Relaxed structures from a DFT study of SiF3 adsorbed on Si-terminated IrSi(011) (axes b < a < c) precovered with 5.1 Cl per nm²

They can include metastable forms and reference structures, such as a clean host or a free molecule. Learned potentials proposed many of the starting structures, and made any amorphous part.

A slab (Cl8F3Ir48Si49), relaxed in rev-vdW-DF2 with the first 48 atoms held:
108
Lattice="13.176 0 0 -5.5698 11.9409 0 0 0 22.5" pbc="T T F"
Si 6.923 2.416 6
Si -0.296 2.818 6
Si 2.237 5.401 6
Si 8.194 5.803 6
Si -2.449 8.386 6
Si 3.507 8.788 6
Si 6.04 11.371 6
Si -1.179 11.774 6
Ir 0.398 0.6 6.788
Ir 4.62 2.107 6.788
Ir 8.888 3.585 6.788
Ir -0.066 5.092 6.788
Ir 4.201 6.571 6.788
Ir 8.423 8.078 6.788
Ir -0.485 9.556 6.788
Ir 3.737 11.063 6.788
Ir 6.696 0.194 7.05
Ir 10.963 1.672 7.05
Ir 2.009 3.179 7.05
Ir 6.277 4.657 7.05
Ir -2.677 6.164 7.05
Ir 1.59 7.643 7.05
Ir 5.812 9.15 7.05
Ir -3.096 10.628 7.05
Si 2.703 0.961 7.837
Si 8.66 1.364 7.837
Si 11.193 3.947 7.837
Si 3.973 4.349 7.837
Si 6.506 6.932 7.837
Si -0.713 7.334 7.837
Si 1.82 9.917 7.837
Si 7.777 10.319 7.837
Si 12.434 0.724 8.916
Si 5.215 1.126 8.916
Si 7.747 3.709 8.916
Si 0.528 4.111 8.916
Si 3.061 6.694 8.916
Si 9.018 7.096 8.916
Si -1.625 9.68 8.916
Si 4.331 10.082 8.916
Ir 10.131 0.415 9.704
Ir 1.222 1.894 9.704
Ir 5.444 3.401 9.704
Ir 9.712 4.879 9.704
Ir 0.758 6.386 9.704
Ir 5.025 7.864 9.704
Ir -3.929 9.371 9.704
Ir 0.339 10.849 9.704
Ir 7.504 1.499 9.872
Ir -1.371 2.958 9.876
Ir 2.826 4.496 9.884
Ir 7.113 5.946 9.882
Ir -1.865 7.468 9.874
Ir 6.626 10.458 9.883
Ir -2.254 11.915 9.877
Ir 2.415 8.922 9.959
Si 3.491 2.28 10.701
Si 9.509 2.639 10.698
Si -1.165 5.249 10.701
Si 4.794 5.642 10.743
Si 7.305 8.245 10.701
Si 0.125 8.606 10.722
Si 2.626 11.229 10.714
Si -4.554 11.6 10.704
Si 0.146 2.104 11.925
Si 6.08 2.508 11.904
Si 8.63 5.072 11.91
Si 1.424 5.55 11.945
Si 3.922 8.081 11.925
Si -3.245 8.48 11.912
Si -0.747 11.06 11.894
Si 5.208 11.435 11.932
Ir 6.855 0.304 12.477
Ir 10.977 1.841 12.475
Ir 2.175 3.292 12.5
Ir 6.291 4.829 12.47
Ir -2.512 6.241 12.46
Ir 5.984 9.203 12.507
Ir -3.082 10.812 12.482
Ir 4.155 1.319 12.701
Ir 8.361 2.832 12.701
Ir -0.508 4.31 12.721
Ir 8.008 7.288 12.686
Ir -0.98 8.812 12.737
Ir 3.267 10.295 12.735
Ir 7.488 11.795 12.718
Ir 3.723 5.841 12.82
Ir 1.656 7.798 12.901
Si 9.085 0.635 13.584
Si 1.862 1.024 13.581
Si 4.406 3.583 13.591
Si 10.357 3.984 13.567
Si 5.757 6.963 13.62
Si 8.201 9.575 13.578
Si 0.914 10.076 13.607
Si -0.367 6.565 13.654
Si 2.469 7.641 15.093
F 3.786 8.556 15.267
F 2.872 6.143 15.534
Cl 0.425 10.743 15.51
Cl 9.318 0.534 15.631
Cl 1.692 1.246 15.626
Cl 4.74 3.408 15.618
Cl 10.04 4.126 15.601
Cl 6.162 6.801 15.644
Cl 8.521 9.527 15.616
Cl -0.67 6.474 15.695
F 1.588 8.15 16.319

A slab (Cl8F3Ir48Si49), relaxed in rev-vdW-DF2 with the first 48 atoms held:
108
Lattice="13.176 0 0 -5.5698 11.9409 0 0 0 22.5" pbc="T T F"
Si 6.923 2.416 6
Si -0.296 2.818 6
Si 2.237 5.401 6
Si 8.194 5.803 6
Si -2.449 8.386 6
Si 3.507 8.788 6
Si 6.04 11.371 6
Si -1.179 11.774 6
Ir 0.398 0.6 6.788
Ir 4.62 2.107 6.788
Ir 8.888 3.585 6.788
Ir -0.066 5.092 6.788
Ir 4.201 6.571 6.788
Ir 8.423 8.078 6.788
Ir -0.485 9.556 6.788
Ir 3.737 11.063 6.788
Ir 6.696 0.194 7.05
Ir 10.963 1.672 7.05
Ir 2.009 3.179 7.05
Ir 6.277 4.657 7.05
Ir -2.677 6.164 7.05
Ir 1.59 7.643 7.05
Ir 5.812 9.15 7.05
Ir -3.096 10.628 7.05
Si 2.703 0.961 7.837
Si 8.66 1.364 7.837
Si 11.193 3.947 7.837
Si 3.973 4.349 7.837
Si 6.506 6.932 7.837
Si -0.713 7.334 7.837
Si 1.82 9.917 7.837
Si 7.777 10.319 7.837
Si 12.434 0.724 8.916
Si 5.215 1.126 8.916
Si 7.747 3.709 8.916
Si 0.528 4.111 8.916
Si 3.061 6.694 8.916
Si 9.018 7.096 8.916
Si -1.625 9.68 8.916
Si 4.331 10.082 8.916
Ir 10.131 0.415 9.704
Ir 1.222 1.894 9.704
Ir 5.444 3.401 9.704
Ir 9.712 4.879 9.704
Ir 0.758 6.386 9.704
Ir 5.025 7.864 9.704
Ir -3.929 9.371 9.704
Ir 0.339 10.849 9.704
Ir 7.514 1.503 9.873
Ir 2.829 4.493 9.89
Ir 7.115 5.953 9.885
Ir -1.864 7.476 9.874
Ir 6.632 10.464 9.896
Ir -2.263 11.914 9.881
Ir -1.374 2.972 9.958
Ir 2.42 8.93 9.966
Si 3.492 2.279 10.707
Si 9.504 2.649 10.742
Si -1.192 5.28 10.702
Si 4.816 5.639 10.724
Si 7.295 8.249 10.732
Si 0.127 8.615 10.713
Si 2.627 11.23 10.716
Si -4.578 11.614 10.734
Si 0.175 2.109 11.89
Si 6.105 2.531 11.9
Si 8.612 5.097 11.914
Si 1.453 5.515 11.883
Si 3.959 8.101 11.924
Si -3.282 8.485 11.919
Si -0.763 11.055 11.888
Si 5.209 11.442 11.886
Ir 6.833 0.3 12.444
Ir 2.189 3.285 12.529
Ir 6.293 4.851 12.505
Ir -2.545 6.256 12.505
Ir 5.986 9.258 12.549
Ir -3.091 10.811 12.477
Ir 11.013 1.808 12.592
Ir 4.184 1.325 12.696
Ir 8.372 2.849 12.741
Ir -0.508 4.315 12.702
Ir 7.974 7.303 12.74
Ir -0.997 8.816 12.724
Ir 3.723 5.836 12.774
Ir 1.673 7.783 12.829
Ir 3.273 10.309 12.758
Ir 7.534 11.822 12.863
Si -0.378 6.579 13.459
Si 8.952 0.633 13.619
Si 1.945 1.035 13.626
Si 4.427 3.594 13.591
Si 10.342 4.039 13.581
Si 5.694 7.011 13.609
Si 8.221 9.583 13.628
Si 0.927 10.065 13.591
Cl 11.839 0.857 14.724
Si 1.845 7.093 15.003
F 0.126 6.639 15.283
F 2.448 5.679 15.444
Cl 4.821 3.456 15.614
Cl 10.289 4.223 15.644
Cl 0.41 10.473 15.56
Cl 8.745 0.772 15.676
Cl 1.999 1.163 15.687
Cl 5.529 7.225 15.666
Cl 8.58 9.423 15.661
F 2.135 8.034 16.242

A slab (Cl8F3Ir48Si49), relaxed in rev-vdW-DF2 with the first 48 atoms held:
108
Lattice="13.176 0 0 -5.5698 11.9409 0 0 0 22.5" pbc="T T F"
Si 6.923 2.416 6
Si -0.296 2.818 6
Si 2.237 5.401 6
Si 8.194 5.803 6
Si -2.449 8.386 6
Si 3.507 8.788 6
Si 6.04 11.371 6
Si -1.179 11.774 6
Ir 0.398 0.6 6.788
Ir 4.62 2.107 6.788
Ir 8.888 3.585 6.788
Ir -0.066 5.092 6.788
Ir 4.201 6.571 6.788
Ir 8.423 8.078 6.788
Ir -0.485 9.556 6.788
Ir 3.737 11.063 6.788
Ir 6.696 0.194 7.05
Ir 10.963 1.672 7.05
Ir 2.009 3.179 7.05
Ir 6.277 4.657 7.05
Ir -2.677 6.164 7.05
Ir 1.59 7.643 7.05
Ir 5.812 9.15 7.05
Ir -3.096 10.628 7.05
Si 2.703 0.961 7.837
Si 8.66 1.364 7.837
Si 11.193 3.947 7.837
Si 3.973 4.349 7.837
Si 6.506 6.932 7.837
Si -0.713 7.334 7.837
Si 1.82 9.917 7.837
Si 7.777 10.319 7.837
Si 12.434 0.724 8.916
Si 5.215 1.126 8.916
Si 7.747 3.709 8.916
Si 0.528 4.111 8.916
Si 3.061 6.694 8.916
Si 9.018 7.096 8.916
Si -1.625 9.68 8.916
Si 4.331 10.082 8.916
Ir 10.131 0.415 9.704
Ir 1.222 1.894 9.704
Ir 5.444 3.401 9.704
Ir 9.712 4.879 9.704
Ir 0.758 6.386 9.704
Ir 5.025 7.864 9.704
Ir -3.929 9.371 9.704
Ir 0.339 10.849 9.704
Ir 7.507 1.503 9.879
Ir -1.364 2.971 9.885
Ir 7.118 5.943 9.873
Ir -1.862 7.468 9.884
Ir 2.433 8.935 9.884
Ir 6.623 10.457 9.877
Ir -2.257 11.916 9.876
Ir 2.82 4.469 9.96
Si 3.502 2.26 10.725
Si 9.524 2.635 10.706
Si -1.158 5.239 10.748
Si 4.822 5.635 10.718
Si 7.303 8.242 10.702
Si 0.141 8.614 10.704
Si 2.623 11.227 10.707
Si -4.564 11.612 10.705
Si 0.189 2.153 11.946
Si 6.099 2.514 11.896
Si 8.639 5.086 11.904
Si 1.427 5.485 11.926
Si 3.922 8.068 11.933
Si -3.292 8.482 11.911
Si -0.753 11.1 11.912
Si 5.211 11.479 11.925
Ir 6.861 0.294 12.488
Ir 11.002 1.879 12.507
Ir 6.314 4.856 12.481
Ir -2.524 6.259 12.477
Ir 1.571 7.828 12.511
Ir 5.964 9.243 12.48
Ir -3.091 10.819 12.466
Ir 4.161 1.353 12.742
Ir 8.375 2.839 12.706
Ir 3.709 5.828 12.74
Ir 7.969 7.29 12.707
Ir -1.021 8.853 12.689
Ir 3.285 10.287 12.723
Ir 7.487 11.82 12.727
Ir -0.519 4.361 12.826
Ir 2.127 3.315 12.907
Si 9.078 0.636 13.584
Si 4.506 3.604 13.611
Si 10.32 4.025 13.594
Si -0.362 6.677 13.623
Si 5.671 7.017 13.587
Si 8.169 9.587 13.569
Si 0.971 9.995 13.58
Si 1.865 0.96 13.658
Si 1.639 3.983 15.098
F 1.91 5.564 15.274
Cl 5.314 3.442 15.516
F 0.109 3.719 15.533
Cl 9.35 0.574 15.629
Cl 10.016 4.252 15.621
Cl -0.683 6.975 15.646
Cl 5.478 7.185 15.634
Cl 8.431 9.357 15.604
Cl 0.787 10.265 15.618
Cl 1.913 0.643 15.698
F 2.468 3.4 16.327

A slab (Cl8Ir48Si48), relaxed in rev-vdW-DF2 with the first 48 atoms held:
104
Lattice="13.176 0 0 -5.5698 11.9409 0 0 0 22.5" pbc="T T F"
Si 6.923 2.416 6
Si -0.296 2.818 6
Si 2.237 5.401 6
Si 8.194 5.803 6
Si -2.449 8.386 6
Si 3.507 8.788 6
Si 6.04 11.371 6
Si -1.179 11.774 6
Ir 0.398 0.6 6.788
Ir 4.62 2.107 6.788
Ir 8.888 3.585 6.788
Ir -0.066 5.092 6.788
Ir 4.201 6.571 6.788
Ir 8.423 8.078 6.788
Ir -0.485 9.556 6.788
Ir 3.737 11.063 6.788
Ir 6.696 0.194 7.05
Ir 10.963 1.672 7.05
Ir 2.009 3.179 7.05
Ir 6.277 4.657 7.05
Ir -2.677 6.164 7.05
Ir 1.59 7.643 7.05
Ir 5.812 9.15 7.05
Ir -3.096 10.628 7.05
Si 2.703 0.961 7.837
Si 8.66 1.364 7.837
Si 11.193 3.947 7.837
Si 3.973 4.349 7.837
Si 6.506 6.932 7.837
Si -0.713 7.334 7.837
Si 1.82 9.917 7.837
Si 7.777 10.319 7.837
Si 12.434 0.724 8.916
Si 5.215 1.126 8.916
Si 7.747 3.709 8.916
Si 0.528 4.111 8.916
Si 3.061 6.694 8.916
Si 9.018 7.096 8.916
Si -1.625 9.68 8.916
Si 4.331 10.082 8.916
Ir 10.131 0.415 9.704
Ir 1.222 1.894 9.704
Ir 5.444 3.401 9.704
Ir 9.712 4.879 9.704
Ir 0.758 6.386 9.704
Ir 5.025 7.864 9.704
Ir -3.929 9.371 9.704
Ir 0.339 10.849 9.704
Ir 7.51 1.504 9.882
Ir -1.37 2.964 9.883
Ir 2.823 4.489 9.883
Ir 7.119 5.949 9.883
Ir -1.863 7.474 9.882
Ir 2.433 8.934 9.883
Ir 6.627 10.46 9.883
Ir -2.253 11.919 9.882
Si 3.502 2.272 10.714
Si 9.51 2.642 10.715
Si -1.184 5.257 10.714
Si 4.823 5.627 10.715
Si 7.305 8.243 10.714
Si 0.137 8.612 10.714
Si 2.619 11.227 10.714
Si -4.55 11.598 10.715
Si 0.14 2.105 11.928
Si 6.093 2.51 11.927
Si 8.63 5.09 11.927
Si 1.407 5.495 11.928
Si 3.943 8.076 11.928
Si -3.28 8.48 11.928
Si -0.743 11.06 11.927
Si 5.21 11.465 11.928
Ir 6.859 0.283 12.502
Ir 10.975 1.859 12.503
Ir 2.173 3.268 12.502
Ir 6.288 4.844 12.502
Ir -2.514 6.254 12.502
Ir 1.602 7.829 12.503
Ir 5.976 9.239 12.503
Ir -3.085 10.815 12.502
Ir 4.171 1.323 12.725
Ir 8.367 2.847 12.726
Ir -0.516 4.309 12.726
Ir 3.681 5.832 12.727
Ir 7.973 7.293 12.725
Ir -1.006 8.817 12.726
Ir 3.287 10.279 12.726
Ir 7.483 11.803 12.726
Si 9.073 0.629 13.59
Si 1.862 1.026 13.59
Si 4.386 3.614 13.59
Si 10.352 4.011 13.59
Si -0.3 6.599 13.59
Si 5.665 6.996 13.59
Si 8.19 9.584 13.59
Si 0.979 9.981 13.59
Cl 9.329 0.557 15.64
Cl 1.688 1.228 15.639
Cl 4.645 3.54 15.639
Cl 10.176 4.215 15.639
Cl -0.041 6.526 15.639
Cl 5.491 7.199 15.639
Cl 8.448 9.511 15.639
Cl 0.803 10.185 15.639
